ordered Nb$_2$Te$_{0.75}$Se$_{0.25}$ (I4mm) / r2SCAN+D3(BJ)-ATM / mean density of states in a window of roughly ±0.4 eV centred on E$_F$ 0.585 states/eV per atom / formation energy referenced to the P4/nmm phases of Nb$_2$Se and Nb$_2$Te 1.816 meV atom⁻¹